Calculated properties

According to r2SCAN, AlCoS7Sm3 (P63, No. 173) has a VB1–VB2 splitting in the spin channel of the VBM of 0.02 eV.
According to r²SCAN+rVV10, cubic Br6K2Re has a Br NQCC (absolute value) of 227 MHz and a maximum bromine nuclear quadrupole resonance (NQR) frequency of 114 MHz.
At the r2SCAN level, F4SbTl (P21/c, No. 14) shows a shear modulus μ of 6.3 GPa, a Young modulus of 17.1 GPa, a Poisson coefficient of 0.35, a calculated density of 6.26 g/cm^3, a bulk modulus under hydrostatic loading of 17.7 GPa and a universal elastic anisotropy index of 0.92.
According to r2SCAN, AsFe2Ni8 (C2/m, No. 12) has a 4p-projected electron count per As site in the occupied bands of 3.9 and a normalized first moment of the occupied As 4p projected density of states about E_F of -5.57 eV.